DFT results

Ga4P3Sb [P3m1] | LDA | formation energy from the elements: -0.27 eV per atom
Mg2Ga3 intermetallic [R-3m, rhombohedral] | r2SCAN | formation energy from the elements: -0.06 eV per atom
MgGeSe3 [R-3, rhombohedral] | HSE06 | formation energy from the elements: -0.56 eV per atom
TiHfZr2 [Cmmm] | HSE06 (remark: doubtful: it includes the strain energy of another functional's geometry) | formation energy from the elements: 0.17 eV per atom
rubidium cesium sulfide RbCsS [P4/nmm, tetragonal] | SevenNet-0+D3(BJ) (machine-learned potential) | formation energy from the elements: -1.07 eV per atom
MoSi2-type Zr2Pd | PBEsol | formation energy from the elements: -0.50 eV per atom
CaZnAgGa intermetallic [F-43m, cubic] | PBEsol | formation energy from the elements: -0.20 eV per atom
ordered Ta0.25Nb0.75AsO [Cm, monoclinic] | MACE-MPA-0 (machine-learned potential) | formation energy from the elements: -1.19 eV per atom
BaAs2B2O7 [R32, rhombohedral] | MS-PBEl | formation energy from the elements: -2.10 eV per atom
calcium lutetium sulfide CaLuS2 [P4/mmm, tetragonal] | PBEsol | formation energy from the elements: -2.05 eV per atom
Cd6STe5 [P-3m1, trigonal] | PBEsol | formation energy from the elements: -0.29 eV per atom
CsNbF3 [Pm-3m] | GAM | formation energy from the elements: -2.03 eV per atom